{"formula": "GeSi3O8", "sg": "Cmmm", "xc": "r2SCAN meta-GGA", "remark": "doubtful: it includes the strain energy of another functional's geometry", "heat of formation [eV/atom]": -2.63}
{"formula": "HfZr2TiSi4", "sg": "Pm", "xc": "DFT (PBEsol)", "heat of formation [eV/atom]": -0.93}
{"formula": "cubic ZnIn2S4", "sg": "Fd-3m", "xc": "SevenNet-0 (machine-learned potential)", "heat of formation [eV/atom]": -0.60}
{"formula": "chalcopyrite magnesium silicon arsenide", "sg": "I-42d", "xc": "PBE+D3", "heat of formation [eV/atom]": -0.34}
{"formula": "CuAu-type NaBi", "xc": "PBE+D3", "heat of formation [eV/atom]": -0.30, "observed": "formation enthalpy -15.6 kcal/mol (298 K)"}
{"formula": "ordered NaTa0.5Nb0.5O3", "sg": "R3", "xc": "RPBE", "remark": "doubtful: it includes the strain energy of another functional's geometry", "heat of formation [eV/atom]": -2.47}
{"formula": "2H-cadmium diiodide", "sg": "P-3m1", "xc": "LAK", "remark": "doubtful: it includes the strain energy of another functional's geometry", "heat of formation [eV/atom]": -0.92, "observed": "formation enthalpy -48 kcal/mol (CdI2 type, 298 K)"}
{"formula": "Cs2PbSnCl6", "sg": "P4/mmm", "xc": "DFT (PBEsol)", "heat of formation [eV/atom]": -1.53}
{"formula": "SnBiSbTe4", "sg": "C2/m", "case": "free-standing 2D crystal, 1 layer thick", "xc": "DFT (PBE)", "remark": "doubtful: it includes the strain energy of another functional's geometry", "heat of formation [eV/atom]": -0.19}
{"formula": "ordered Ga2Se0.5STe1.5", "sg": "Cm", "xc": "SevenNet-0 (machine-learned potential)", "remark": "doubtful: it includes the strain energy of another functional's geometry", "heat of formation [eV/atom]": -0.22}
{"formula": "SrZrPd2Sb2", "sg": "R3m", "xc": "SevenNet-0 (machine-learned potential)", "heat of formation [eV/atom]": -0.87}
{"formula": "Ga4Al4PNSb6", "sg": "I-42m", "xc": "PET-OMAD-S (machine-learned potential)", "heat of formation [eV/atom]": -0.06}
{"formula": "InAlSb2", "sg": "Pmn21", "xc": "PET-OMAD-S (machine-learned potential)", "heat of formation [eV/atom]": -0.08}
{"formula": "Zr4Co4Bi3Sb", "sg": "P-43m", "xc": "DFT (PBEsol)", "heat of formation [eV/atom]": -0.50}
{"formula": "CsSrBr2Cl", "sg": "Pm", "xc": "rev-vdW-DF2", "heat of formation [eV/atom]": -2.35}
{"formula": "PdPtBrCl3", "case": "free-standing 2D crystal", "xc": "r2SCAN+D3(BJ)-ATM+SOC", "remark": "doubtful: it includes the strain energy of another functional's geometry", "heat of formation [eV/atom]": -0.51}
{"formula": "FeB (iron monoboride)", "sg": "Cmcm", "xc": "DFT (PBEsol)", "remark": "doubtful: it includes the strain energy of another functional's geometry", "heat of formation [eV/atom]": -0.43, "observed": "FeB (orthorhombic, Pnma): formation enthalpy -71.2 kJ/mol"}
{"formula": "IrBr3 (iridium tribromide)", "sg": "C2/m", "case": "free-standing 2D crystal, 1 layer thick", "xc": "r2SCAN+D3(BJ)", "heat of formation [eV/atom]": -0.53}
{"formula": "ZrTiN2O", "sg": "Cc", "xc": "DFT (PBE)", "heat of formation [eV/atom]": -1.95}
{"formula": "rhombohedral CsGeBr3", "sg": "R3m", "xc": "r2SCAN meta-GGA", "heat of formation [eV/atom]": -1.36}
{"formula": "Nb4As3N", "sg": "C2", "xc": "PET-MAD-S 1.6 (machine-learned potential)", "heat of formation [eV/atom]": -0.63}
{"formula": "CuZnSe2", "sg": "R3m", "xc": "MACE-MPA-0 (machine-learned potential)", "heat of formation [eV/atom]": -0.40}
{"formula": "LaSi2TaO8", "sg": "I-4m2", "xc": "r2SCAN meta-GGA", "remark": "doubtful: it includes the strain energy of another functional's geometry", "heat of formation [eV/atom]": -3.12}
{"formula": "CdHg5S6", "sg": "P31m", "xc": "PET-OMat-S (machine-learned potential)", "heat of formation [eV/atom]": -0.21}
{"formula": "2H-tungsten(IV) telluride", "xc": "PET-OMat-S (machine-learned potential)", "remark": "doubtful: it includes the strain energy of another functional's geometry", "heat of formation [eV/atom]": -0.07, "observed": "WTe2 (Pmn21): formation enthalpy -38 kJ/mol (single crystal, 298.15 K, fluorine combustion calorimetry)"}
{"formula": "Sn3SiGe2C6", "sg": "Cm", "xc": "DFT (PBEsol)", "remark": "doubtful: it includes the strain energy of another functional's geometry", "heat of formation [eV/atom]": 0.56}
{"formula": "AgAu4CuSn6", "sg": "R3", "xc": "optB88-vdW", "remark": "doubtful: it includes the strain energy of another functional's geometry", "heat of formation [eV/atom]": -0.12}
{"formula": "ilmenite cadmium metatitanate", "sg": "R-3", "xc": "SevenNet-l3i5 (machine-learned potential)", "heat of formation [eV/atom]": -2.27, "observed": "formation enthalpy -1186.6 kJ/mol, or -2.4597 eV/atom (hexagonal, 298 K)"}
{"formula": "TiNbSi2", "sg": "Immm", "xc": "DFT (PBEsol)", "remark": "doubtful: it includes the strain energy of another functional's geometry", "heat of formation [eV/atom]": -0.53}
{"formula": "FeB-type hafnium monosilicide", "xc": "DFT-LDA", "remark": "doubtful: it includes the strain energy of another functional's geometry", "heat of formation [eV/atom]": -0.89, "observed": "formation enthalpy -142 kJ/mol (298 K)"}
{"formula": "AlB4As5", "sg": "R3m", "xc": "PET-OMat-S (machine-learned potential)", "heat of formation [eV/atom]": 0.04}
{"formula": "ordered AlAs0.25P0.75", "sg": "P-43m", "xc": "PET-OMAD-S (machine-learned potential)", "heat of formation [eV/atom]": -0.53}